HSE12s run on hexagonal Ga3La in P63/mmc, No. 194, Pb_Ga, 1 in 18 finished: density of states within about 0.4 eV of the Fermi level = 0.236 states/eV per atom
r2SCAN run on hexagonal Rh6SrGe3Si in P-6m2, No. 187, In_Si, 1 in 6 finished: density of states within about 0.4 eV of the Fermi level = 0.404 states/eV per atom
PBEsol run on triclinic WCuO4 in P-1, No. 2, In_W, 1 in 4 (remark: not the ground state) finished: density of states within about 0.4 eV of the Fermi level = 0.310 states/eV per atom, spin polarisation near the Fermi level = -22.21 %, net spin moment of the cell = 1.059 μB, largest spin moment on one atom = 0.795 μB
BEEF-vdW run on hexagonal GaAg3Au3 in P63/m, No. 176, Ge_Ga, 1 in 4 finished: density of states within about 0.4 eV of the Fermi level = 0.297 states/eV per atom
HSE06 run on monoclinic Sn5Pd2La4 in C2/m, No. 12 finished: density of states within about 0.4 eV of the Fermi level = 0.384 states/eV per atom
r2SCAN run on Y2Ta2C3 in P-1, neutral C vacancy (next to 3 Ta and 3 Y), 35-atom cell finished: density of states within about 0.4 eV of the Fermi level = 0.426 states/eV per atom
PBEsol run on rhombohedral Au3Y2Ca2 in R-3m, No. 166 finished: density of states within about 0.4 eV of the Fermi level = 0.718 states/eV per atom
PBEsol run on hexagonal Al3MnY3Ge2 in P-62m, No. 189 (remark: not the ground state) finished: density of states within about 0.4 eV of the Fermi level = 0.512 states/eV per atom, spin polarisation near the Fermi level = -47.13 %, largest spin moment on one atom = 1.974 μB
optB88-vdW run on tetragonal RuZrLa2As2O2 in P-4m2, No. 115 finished: density of states within about 0.4 eV of the Fermi level = 0.289 states/eV per atom
r²SCAN+rVV10 run on tetragonal ordered TiCoNiGa0.5Al0.5 in P-4m2, No. 115, Co_Ga[0], 32-atom cell finished: density of states within about 0.4 eV of the Fermi level = 0.389 states/eV per atom, spin polarisation near the Fermi level = 29.44 %, net spin moment of the cell = 17.97 μB, largest spin moment on one atom = 2.101 μB
r²SCAN+rVV10 run on trigonal W3Ti2C2N3 in P3m1, No. 156, F_C (next to 6 W), 1 in 8 finished: density of states within about 0.4 eV of the Fermi level = 0.374 states/eV per atom, spin polarisation near the Fermi level = -6.14 %, net spin moment of the cell = 5.538 μB, largest spin moment on one atom = 0.487 μB
PBEsol run on Cr2PtRh5 in P4/mmm, far pair finished: density of states within about 0.4 eV of the Fermi level = 0.971 states/eV per atom, spin polarisation near the Fermi level = 38.36 %, net spin moment of the cell = 5.762 μB, largest spin moment on one atom = 1.900 μB, interaction energy of the pair (negative for attraction) = 0.017 eV